Q: What does LAK on r2SCAN geometries give for 3C-SiC (F-43m) with B on 6.25% of the Si sites (3.0×10²¹ cm⁻³) (periodic array of neutral dopants, at the undoped r2SCAN lattice, no spin-orbit coupling) (remark: not checked against measurements)?
A: The Fermi level position below the valence band maximum of the undoped host at the same hole concentration with a jellium background is 0.265 eV.

Task: estimate the LAK on r2SCAN geometries result for Si (Fd-3m) with Al on 1.85% of the Si sites (9.2×10²⁰ cm⁻³) (periodic array of neutral dopants, at the undoped r2SCAN lattice, no spin-orbit coupling) (remark: not checked against measurements).
Answer: Fermi level position below the valence band maximum of the undoped host at the same hole concentration with a jellium background 0.283 eV

Q: What does TASK on r2SCAN geometries give for aluminum-doped SiGe (F-43m) with a dopant concentration of 8.7×10²⁰ atoms/cm³ (3.7% of the silicon replaced) (ordered alloy, periodic array of neutral dopants, at the undoped r2SCAN lattice, no spin-orbit coupling) (remark: not checked against measurements)?
A: The Fermi level position below the valence band maximum of the undoped host at the same hole concentration with a jellium background is 0.364 eV.

Task: estimate the TASK on r2SCAN geometries result for aluminum-doped SiGe (F-43m) with a dopant concentration of 7.3×10²⁰ atoms/cm³ (3.12% of the germanium replaced) (ordered alloy, periodic array of neutral dopants, at the undoped r2SCAN lattice, no spin-orbit coupling) (remark: not checked against measurements).
Answer: energy of the VBM above the Fermi level for the undoped host at the same hole concentration, assuming rigid bands 0.329 eV and rigid-band density of states at the Fermi level of the undoped host at the same hole concentration 3.6e+21 per eV per cm³

Task: estimate the LAK on r2SCAN geometries result for InAs (F-43m) with a substitutional carbon concentration of 1.1×10²¹ cm⁻³ (6.25% of the arsenic sublattice) (periodic array of neutral dopants, at the undoped r2SCAN+rVV10 lattice, no spin-orbit coupling) (remark: not checked against measurements).
Answer: energy of the VBM above the Fermi level for the undoped host at the same hole concentration, assuming rigid bands 0.273 eV and rigid-band density of states at the Fermi level of the undoped host at the same hole concentration 6.5e+21 per eV per cm³

Task: estimate the HSE06 on r2SCAN geometries result for Si (Fd-3m) with Tl on 3.12% of the Si sites (1.5×10²¹ cm⁻³) (periodic array of neutral dopants, at the undoped r2SCAN lattice, no spin-orbit coupling) (remark: not checked against measurements).
Answer: energy of the VBM above the Fermi level for the undoped host at the same hole concentration, assuming rigid bands 0.394 eV and rigid-band density of states at the Fermi level of the undoped host at the same hole concentration 6.3e+21 per eV per cm³

Q: What does TASK on r2SCAN geometries give for silicon-doped GaAs (F-43m) with a dopant concentration of 8.1×10²⁰ atoms/cm³ (3.7% of the arsenic replaced) (periodic array of neutral dopants, at the undoped r2SCAN lattice, no spin-orbit coupling) (remark: not checked against measurements)?
A: The Fermi level position below the valence band maximum of the undoped host at the same hole concentration with a jellium background is 0.263 eV.

Q: What does DFT-r2SCAN give for P-4m2 Si3Ge with 2.5×10²⁰ In atoms/cm³ occupying 0.694% of the Si positions (ordered alloy, periodic array of neutral dopants, site beside 2 Si and 2 Ge, at the undoped r2SCAN lattice, site symmetry mm2, no spin-orbit coupling) (remark: not checked against measurements; another form is close in energy, and other methods may prefer it)?
A: The energy of the VBM above the Fermi level for the undoped host at the same hole concentration, assuming rigid bands is 0.147 eV and the rigid-band density of states at the Fermi level of the undoped host at the same hole concentration is 2.9e+21 per eV per cm³.